Simulation summary

1. electron-impact ion-pair formation from the gas-phase YCl3–tetrahydrofuran adduct, giving YCl3⁻ and the THF radical cation with the electron scattered, thf: tetrahydrofuran: PBE0-D3(BJ)//ωB97X-D3(BJ) (remark: not checked against measurements) thermochemical threshold energy at 0 K 9.06 eV
2. the gas-phase dissociative electron attachment e⁻ + GeCl3(NCO) → GeCl2(NCO)⁻ + Cl: CCSD(T)//ωB97X-D3(BJ) (remark: not checked against measurements) thermochemical threshold energy at 0 K 0.00 eV
3. the gas-phase ion-pair formation e⁻ + TaCl4(NHMe) → TaCl4⁻ + NHMe⁺ (rearranged) + e⁻: CCSD(T)//ωB97X-D3(BJ) (remark: not checked against measurements; a ground state's spin is unsure) thermochemical threshold energy at 0 K 7.66 eV
4. the gas-phase dissociative ionization e⁻ + Cu(acac)(py) → Cu(acac) + pyridine⁺ + 2 e⁻, acac: acetylacetonato, py: pyridine: PBE0-D3(BJ)//ωB97X-D3(BJ) (remark: not checked against measurements) thermochemical threshold energy at 0 K 10.31 eV